[r2SCAN meta-GGA] low-density a-InGaZnO4 model with ρ = 5.24 g·cm⁻³, In atom (bonded to 5 O; 3.88 Å from the defect) at interstitial H (charge -1; as H on metal; nearest metals Zn at 1.6 Å, Zn at 1.7 Å, In at 3.3 Å, Zn at 3.4 Å and Zn at 3.4 Å) (remark: not checked against measurements; a learned potential made the glass; usually not the lowest form at this charge; without the cell's charged background, about 0.2 eV higher per unit of positive charge; with the core hole its sign may differ): initial-state In 1s binding-energy shift (relative to its element's mean in the defect-free film) = -0.02 eV, initial-state In 1s binding-energy shift (relative to the same atom without the defect) = 0.17 eV